[harmonic transition-state theory on rev-vdW-DF2] Rh(C2H5)(PF3)2* → Rh(PF3)2* + C2H5* on Al/Rh-terminated RhAl(110) (remark: this method missed its lab check on barriers): lg(k_fwd/s⁻¹) at 200 °C = 9.6, lg(k_fwd/s⁻¹) at 300 °C = 10.1, lg(k_fwd/s⁻¹) at 400 °C = 10.5, log10 kb (s⁻¹ per site, unit coverages) at 300 °C = 5.9
[B2GP-PLYP-D3(BJ)//ωB97X-D3(BJ)] W(CO)5⁻ + NH3 channel of dissociative attachment to W(CO)5(NH3) in the gas phase (remark: not checked against measurements): thermodynamic threshold (T = 0 K) = -0.65 eV
[ωB97M-V//r2SCAN+rVV10] amorphous AlF3, reaction Al* + 3 F* + 2 CH4(g) → Al vacancy + AlF(CH3)2(g) + 2 HF(g) at a top Al atom (originally bonded to 5 F), 1.39 nm² cell (remark: r2SCAN+rVV10 missed its lab check on which materials etch; one site of one small amorphous model): net reaction energy per atom removed = 7.87 eV
[rev-vdW-DF2] Cu(dmap)2 adsorbed on Al-terminated θ-CuAl2(001) precovered with 5.5 CH3 per nm², 1.83 nm² cell, dmap: 1-dimethylamino-2-propoxide (remark: this method missed its lab check on clean surfaces; the surface itself rearranges; the layer rearranges into a higher form than its reference, and a lower one may exist; it binds differently on the clean surface): change in adsorption energy relative to the clean surface (positive = weaker binding) = 0.97 eV
[HISS] alpha-Al2O3 (R-3c), Ca(Al) defect, net spin moment: 3 μB for charge +2, 2 μB for charge +1 (remark: the spin is unsure; such barriers missed their lab check, and real ones can be far lower): classical hole capture barrier at charge +1 from the configuration coordinate diagram = 0.13 eV
[HSE06] baddeleyite-type HfO2, Ta(i) defect, net spin moment: 0 μB for charge +3, 1 μB for charge +2 (remark: the spin is unsure; a lower electronic state was found; such barriers missed their lab check, and real ones can be far lower): height of the crossing point above the initial-state minimum in the configuration coordinate diagram, electron capture at q = +3 = 0.64 eV, Marcus electron-capture barrier, q = +3 = 0.53 eV
[HSE06] oxygen interstitial in a-InGaZnO4, site whose relaxed q = 0 state is a peroxy group, bonds in Å: first O to Ga 1.88 and Zn 1.98, second O to Zn 2.02 and In 2.45 (remark: a learned potential made the glass; not checked against measurements, and a related check on crystals missed; a single hole may be bound too weakly; one site in one model; includes a lasting rearrangement of the glass): effective electron–electron correlation energy U = -0.66 eV
[ωB97M-V//ωB97X-D3(BJ)] gas-phase dissociation W(OMe)3⁺ → W(OMe)2⁺ + OCH3 (remark: not checked against measurements): dissociation energy (T = 0 K) = 4.83 eV
[LC-ωPBE-D3(BJ)/SMD//B3LYP-D4 with no outer waters and a literature proton hydration energy] protolytic equilibrium [FeF3(H2O)3] ⇌ [FeF3(OH)(H2O)2]⁻ + H⁺ in aqueous medium (remark: the same calculation in ωB97M-V/SMD missed its lab check; the method's mean absolute error on like measurements is 4.1 log units): acid dissociation exponent at 25 °C = 7.9
[r2SCAN] a-InGaZnO (In:Ga:Zn = 2:1:3), H atom (neighbours Zn at 1.83 Å (which has 4 O), Zn at 1.88 Å (4 O); nearest O at 2.20 and 2.26 Å) with the most spin in its sphere at interstitial H (charge 0; as H on metal; nearest metals Zn at 1.8 Å, Zn at 1.9 Å, Zn at 2.6 Å, Ga at 2.6 Å and Zn at 3.0 Å) (remark: a learned potential made the glass; the structure isn't a minimum in HSE06; this form is never the stable one in HSE06): integrated s spin density within the atom's PAW sphere = 0.239 electrons
[r2SCAN] F dopant at the O site of amorphous In-Ga-O with cation ratio In:Ga = 1:1 (remark: a learned potential made the glass; not checked against measurements; some sites trap no further electrons; some of its traps are shallow in r2SCAN, and may ionise in a larger cell): σ of ε(+1/-1) over sites = 0.31 eV
[r2SCAN on rescaled RPBE geometries] Co (Fm-3m), O(i) defect, ferromagnetic state, most favorable site, O–Co coordination number 6, O from gaseous O2 (remark: the same calculation in RPBE missed its lab check on heats of solution; this functional tends to overestimate metals' moments): energy of solution ΔE_sol (ZPE not included) = -0.29 eV, dissolution energy with RPBE zero-point correction = -0.27 eV
[HSE06 on r2SCAN geometries] non-crystalline In-Ga oxide of metal composition In:Ga = 3:1, O atom (bonded to 1 In and 2 Ga at 1.84 to 2.08 Å), quenched structure 2, no defects (remark: such values missed their lab check; a learned potential made the glass): ¹⁷O quadrupole coupling constant (C_Q) = 5.89 MHz
[PBE0-D3(BJ)/SMD//B3LYP-D4] Ge-H scission by HF (aq., Ge(GeH3)2(SiH3)-H cluster for SiGe), direct reaction in 1 M etchant without forming an adduct, 3 extra explicit solvent waters (remark: this method missed its lab check; the change with temperature is unreliable; ωB97M-V's barriers for Ge and SiGe are far above those from measured etch rates): log10(k_Eyring/s⁻¹) per bond at 80 °C with 1 mol/L etchant = -9.7
[HSE06] 4H-SiC (P63mc), F(C)–F(i) center, 4H polytype, charge +1, spin 1/2, on the quasi-cubic site of C, about C1 symmetry, nucleus: F with 2 Si at 1.76 to 1.82 Å, part of the defect, 1.82 Å from the atom with the most spin (remark: probably depends on the cell's size): net spin within the atom's Voronoi cell = 0.032 electrons, PAW-sphere s spin population of the atom = 0.008 electrons, PAW-sphere p spin population of the atom = -0.001 electrons
[r2SCAN] Ga vacancy with added H near the interface of amorphous Al2O3 on amorphous InGa3Zn2O8, 2.2 Å deep in a-InGa3Zn2O8, measured from interface 1 (remark: one site in one model; a metastable level in HSE06; the glass itself may hold the carrier; the defect moves or rebonds away from this site; the same calculation in HSE06 missed its lab check): (-1/-2) charge transition level above the VBM of amorphous InGa3Zn2O8 = 0.08 eV